DFT results

ErPdTl [P-62m]
functional: r2SCAN
elastic constant (C11): 147 GPa
elastic constant (C12): 83.2 GPa
elastic constant (C13): 77.1 GPa
elastic constant (C33): 111 GPa
elastic constant (C44): 36.3 GPa

Zr6GeAs3P2 [C2/m]
functional: r2SCAN
elastic constant (C44): 128 GPa
elastic constant (C55): 62.3 GPa
elastic constant (C66): 53.8 GPa
elastic constant (C15): 32.4 GPa
elastic constant (C25): -17.5 GPa
elastic constant (C35): -17.9 GPa

inverse spinel NiGa2O4 [Imma]
functional: r2SCAN+U
elastic constant (C11): 323 GPa
elastic constant (C12): 111 GPa
elastic constant (C13): 140 GPa
elastic constant (C22): 343 GPa
elastic constant (C23): 178 GPa
elastic constant (C33): 230 GPa

C6H18FeHgN4Sb2Se5 [P-1]
functional: r2SCAN+rVV10
elastic constant (C11): 36.1 GPa
elastic constant (C12): 10.1 GPa
elastic constant (C13): 8.1 GPa
elastic constant (C22): 31.2 GPa
elastic constant (C23): 12.2 GPa
elastic constant (C33): 30.6 GPa

Sc3RhPtGa3Ge [P-6]
functional: r2SCAN
elastic constant (C11): 190 GPa
elastic constant (C12): 76.0 GPa
elastic constant (C13): 103 GPa
elastic constant (C33): 152 GPa
elastic constant (C44): 74.1 GPa

Hf3Ru4Ga [Pmmm]
functional: r2SCAN
elastic constant (C44): 123 GPa
elastic constant (C55): 94.4 GPa
elastic constant (C66): 89.9 GPa

Sr2AuTe [Cmcm]
functional: r2SCAN+rVV10
elastic constant (C11): 63.2 GPa
elastic constant (C12): 15.3 GPa
elastic constant (C13): 34.8 GPa
elastic constant (C22): 62.5 GPa
elastic constant (C23): 18.7 GPa
elastic constant (C33): 64.5 GPa

Ba3Ce2(CO3)5F2 [C2/m]
functional: r2SCAN+U
elastic constant (C44): 36.0 GPa
elastic constant (C55): 26.2 GPa
elastic constant (C66): 32.3 GPa
elastic constant (C15): 1.1 GPa
elastic constant (C25): 9.5 GPa
elastic constant (C35): 2.0 GPa